Computed values

Within r²SCAN molecular dynamics, the recoil ejection of Al(OH) from the surface of non-crystalline Al2O3 with OH, in reconstructed form (kick along the outward normal to the group Al(OH) as a whole, which has 3 Al-O bonds to the surface and whose Al lies 1.63 Å below the highest atom, 1.11 nm² cell at 0 K, one trajectory after a recoil of 17.14 eV) (remark: a learned potential made the glass) is found to have a potential energy change ΔV at 83.8 fs along the trajectory of 11.77 eV.
Within r²SCAN, an O atom (bonded to 2 In and 2 Zn; 3.71 Å from the defect) at an O vacancy (charge +2; the missing O was bonded to 2 In and 2 Zn; nearest metals Zn at 1.7 Å, In at 2.2 Å, In at 2.3 Å, Zn at 2.9 Å and Zn at 3.2 Å) in amorphous In-Zn mixed oxide with a molar In-to-Zn ratio of 1:2 (remark: such values missed their lab check; a learned potential made the glass) is found to have a ¹⁷O quadrupole coupling C_Q (eQV_zz/h) of 1.63 MHz and an asymmetry ηQ of the quadrupole coupling tensor of 0.35.
Within HSE06-D3//r²SCAN+rVV10, N2 adsorbed on bare hexagonal La2O3(0001) (coverage 0.83 per nm², intact) is found to have an adsorption energy, negative when adsorption is favourable of -0.23 eV.
Within r²SCAN ΔSCF on r²SCAN+rVV10 geometries, a surface N atom (bonded to 3 H and Hf; donating an H bond to O; 0.9 Å above the adsorbate-free surface's top heavy atom) beside reacted HCOOH (split into CHO2 (on Hf) and H (on N)) on monoclinic HfO2(001) after amination, with bridge-bonded NH2 at 3.8 nm⁻² and bridge-bonded OH at 3.8 nm⁻² (coverage 0.95 per nm²) (remark: its lab check passed, but had no case like this; the surface is metastable, as it has a lower form; other products may be lower) is found to have a N 1s core ionization energy (relative to the vacuum level of the surface with no adsorbate, calibrated using one experimental peak) of 405.19 eV.
Within r²SCAN on r²SCAN+rVV10 geometries, the reaction Si-OH + HBr → Si-Br + H2O of one molecule with one Si-OH bond in amorphous SiO2 with one OH group to six Si (modelled as Si36O75H6) (at one 1.62 Å bond picked for a low product, with the attacked Si bonded to 4 O, and the leaving O to 1 H and 1 Si at an angle of 118° to the bond) (remark: barely checked against measurements; the glass is a bond-switching model; probably about 0.2 eV too low, to judge by coupled cluster on molecules) is found to have an E(TS) − E(free molecule) − E(empty glass) of 1.06 eV and a barrier height from the molecule's lowest-energy configuration adjacent to the bond of 1.33 eV.
the gas-phase dipolar dissociation BCl2(NC4H8) + e⁻ → BCl2⁻ + NC4H8⁺ (rearranged) + e⁻ (ligand: pyrrolidino) was studied in r²SCAN-D4//ωB97X-D3(BJ) (remark: not checked against measurements), where its thermodynamic threshold energy at 0 K equals 9.29 eV.
the gas-phase oxidative addition RhCl3 + N2H4 → Rh(NH2)2Cl3 was studied in ωB97M-V//ωB97X-D3(BJ) (remark: this method missed its lab check on activation energies; a ground state's spin is unsure; spin-contaminated), where its TS enthalpy at 298 K relative to separated reactants (singlet pathway, step 2 of 2) equals 5.6 kJ/mol.
thermal ALD of CoAl on Al/Co-terminated CoAl(110) from Co(tmeda)Cl2, then Al(CH3)3, then H2 (doses: 10 Pa for 2 s then 100 Pa for 10 s then 100 Pa for 10 s, with 5 s purges, tmeda: tetramethylethylenediamine) was studied in a mean-field microkinetic model on RPBE//rev-vdW-DF2 (worse than guessing on published processes) (remark: this model missed its lab check; the model has no sink for the precursor's carbon, so any that stays limits growth; no growth of CoAl, with solid C favoured; that may be false, as this functional puts deposition too far uphill; the co-reactant alone keeps depositing its own metal), where its net Al loading per cycle at T = 300 °C equals 0.67 atoms/nm² and its net Co loading per cycle at T = 300 °C equals 0.12 atoms/nm².
interstitial H near the interface of pseudomorphic Al0.5Ga0.5N on GaN(0001) (0.1 Å into the Al0.5Ga0.5N from interface 2, the N face, (000-1), of GaN against Al0.5Ga0.5N, bonded to 1 Ga + 1 N at charge +1, bonded to 2 Al + 1 Ga at charge -1) was studied in HISS (remark: one site in one model; the same calculation in HSE06 missed its lab check), where its U_eff = E(q+1) + E(q−1) − 2E(q) at q = 0 equals -2.06 eV.
Within HSE06, a complex of a B atom occupying an Al lattice site and an Y atom occupying an Al lattice site in wurtzite aluminum nitride (charge +1, spin 1/2, about Cs symmetry, nucleus: Y with 5 N at 2.15 to 2.96 Å, part of the defect, 2.96 Å from the atom with the most spin) (remark: the isotropic part lacks core polarization) is found to have a smallest-magnitude principal component of A(⁸⁹Y) of 0.28 MHz, an intermediate-magnitude principal component of A(⁸⁹Y) of 1.65 MHz and a ⁸⁹Y hyperfine A-tensor eigenvalue of largest magnitude of 1.70 MHz.
gaseous CoCp(CO)(py) (name: carbonyl(cyclopentadienyl)(pyridine)cobalt) was studied in B2GP-PLYP-D3(BJ)//ωB97X-D3(BJ) (remark: a ground state's spin is unsure; spin-contaminated), where its singlet–triplet splitting ΔEST (singlet minus triplet, no ZPE) equals -1.44 eV.
Within PBEsol on r²SCAN geometries, La migration by the vacancy mechanism in MoSi2 in I4/mmm (on Si's site, paired with a vacancy of Si, rich limits set by the pure elements or spontaneous vacancies, ignoring other compounds) (remark: the same calculation in r2SCAN missed its lab check; may not be converged with the cell's size; diffusion in real samples may be far faster) is found to have an activation energy of diffusion with equilibrium vacancies, Mo-rich of 1.27 eV and an activation energy of diffusion with equilibrium vacancies, Si-rich of 2.17 eV.
Within r²SCAN, C bound to the Al vacancy in Mo3Al in Pm-3n (C next to 6 Mo) is found to have a nearest C–Mo separation of 2.19 angstrom and a C offset from the closest perfect-lattice Al position (a vacancy) of 0.78 angstrom.
A surface Ir atom (bonded to H and 9 Ir, and to Al of the adsorbate; 0.1 Å above the adsorbate-free surface's top heavy atom) beside the adsorbed product of the step AlHMe2 → AlMe2* + H* on clean Ir(111) surface (coverage 0.98 per nm²) was studied in r²SCAN on r²SCAN+rVV10 geometries (remark: the product may have lower forms), where its ground-state partial charge on Ir from Bader analysis equals -0.48 e and its final-state Bader charge of Ir, including the core-hole charge equals -0.57 e.
Within PBE0-D3(BJ) on r²SCAN+rVV10 geometries, the reaction In-O + NH3 → In-NH2 + H-O of one molecule with one In-O bond in glassy InGaZnO4 (at one 2.19 Å bond picked as typical, with the attacked In bonded to 6 O, and the leaving O to 4 In at angles of 108°, 112° and 139° to the bond) (remark: a learned potential made the glass; the attacked bond doesn't fully break) is found to have a theoretical electronic gap of the cell at k = 0 in the transition state (TS) of 2.96 eV and a theoretical Γ-point band gap of the product supercell of 3.04 eV.
Me-amd adsorbed on Ru(10-15) precovered with 13.3 O per nm² (1.35 nm² cell, Me-amd: N,N'-dimethylacetamidinate) was studied in rev-vdW-DF2 (remark: this method missed its lab check on clean surfaces; the layer rearranges into a higher form than its reference, and a lower one may exist; the search may have missed a lower arrangement of the layer), where its formation energy relative to CH4(g), NH3(g) and H2(g) equals 3.00 eV and its change in adsorption energy relative to the clean surface (positive = weaker binding) equals 1.08 eV.
an As dangling bond (backed by one As, one Ga and one In) near the interface of Al2O3 on As-terminated In0.5Ga0.5As(001) (1.3 Å into the In0.5Ga0.5As from interface 1, the upper As-terminated (001) face of In0.5Ga0.5As against Al2O3, total charge 0, reaction: As-H → bare As + H on a nearby anion) was studied in HISS (remark: one path at one site in one model; the products have a lower arrangement; not checked against measurements), where its barrier height for the reverse reaction equals 0.44 eV and its reaction energy, ΔE equals 1.75 eV.
Within harmonic transition-state theory on optB88-vdW//rev-vdW-DF2, the reaction Zr(CH3O)(MeCp)2(CH3)* + H* → Zr(CH3O)(MeCp)(CH3)* + MeCpH* on Al-terminated D023-ZrAl3(110) (MeCpH: 1-methylcyclopentadiene) (remark: the same calculation in rev-vdW-DF2 missed its lab check on barriers; the path may rise further; only an estimate, as no saddle converged) is found to have a lg(kf/s⁻¹) at 200 °C, site-normalised, unit coverages of -3.2, a lg(kf/s⁻¹) at 300 °C, site-normalised, unit coverages of -0.3, a lg(kf/s⁻¹) at 400 °C, site-normalised, unit coverages of 1.7 and a log10 of the reverse rate constant in s⁻¹ at 300 °C, per site at unit coverages of -2.1.
Within r²SCAN+rVV10, the reaction NH3(g) → NH2* + H* (dissociative adsorption; NH2 goes to the Ga atom and H to the N atom) at two top atoms that face each other across a trough (bare Ga and bare N) on clean GaN(10-10) (1.32 nm² cell) (remark: this method missed its lab check on barriers) is found to have an activation energy with respect to the adsorbed reactant of 0.20 eV, a transition-state energy relative to the separated reactants of -1.46 eV and an activation energy for the back reaction of 0.23 eV.
a single Al adatom on 4H-SiC(0001), with one H on each top Si atom was studied in r²SCAN+rVV10 (remark: may depend on the cell and k-mesh), where its shortest interatomic distance to H at the equilibrium adsorption site (lowest in energy) equals 2.31 angstrom, its adatom z coordinate at its ground-state site, with the clean surface's topmost atom at z = 0 equals 1.77 angstrom, its atoms-in-molecules (AIM) charge at the lowest-energy site equals 0.24 e and its abs(μ_spin) on the adatom (Hirshfeld, lowest site) equals 0.63 μB.
Within r²SCAN, N replacing O, plus added F, near the interface of an amorphous SiO2 layer on amorphous InGaZnO4 (6.5 Å into the amorphous InGaZnO4 from interface 1) (remark: one site in one model; shallow levels aren't counted; includes a wider rearrangement of the stack; its depth differs with its charge) is found to have a stable charge state at the a-InGaZnO4 VBM of 4 e and an equilibrium charge state at EF = EC in a-InGaZnO4 of -2 e.
Within r²SCAN, an O atom (bonded to 3 In; 3.96 Å from the defect) at interstitial H (charge -1; as H on metal; nearest metals Ga at 1.5 Å, In at 2.3 Å, Ga at 3.4 Å, Ga at 3.7 Å and Zn at 3.8 Å) in amorphous InGaZnO_x (In/Ga/Zn molar ratio 3/2/1) (remark: not checked against measurements; a learned potential made the glass; usually not the lowest form at this charge; includes a lasting rearrangement of the glass; without the cell's charged background, about 0.2 eV higher per unit of positive charge; with the core hole its sign may differ) is found to have an initial-state O 1s core-level shift (CLS) from the mean O binding energy in the defect-free film of -0.22 eV and an initial-state O 1s core-level shift (CLS) from the same atom's binding energy in the pristine structure of 0.00 eV.
Within PBEsol on r²SCAN+rVV10 geometries, perovskite BaTiO3 with 1 Ga substituting for Ti and 1 H interstitial per 8 formula units (lowest arrangement found, stress-free, space group P1, pseudocubic axes a ≤ b ≤ c) (remark: not checked against measurements) is found to have an average a-axis dynamical effective charge of hydrogen of 0.50 e, an average Born dynamical charge of H along b of 0.48 e and a mean Born effective charge Z*cc of H of 0.71 e.
A Cr atom occupying a Zr lattice site in monoclinic zirconia in P21/c (charge +1, spin 1/2, about C1 symmetry, nucleus: O with 1 Cr at 1.62 Å and 2 Zr at 2.43 to 2.58 Å, 1.62 Å from the atom with the most spin) was studied in HSE06, where its principal component of A(¹⁷O) with the smallest absolute value equals -1.82 MHz, its ¹⁷O A-tensor eigenvalue of intermediate magnitude equals 17.3 MHz, its principal component of A(¹⁷O) with the largest absolute value equals 27.6 MHz and its core-polarization contribution to the ¹⁷O isotropic hyperfine coupling constant equals -25.1 MHz.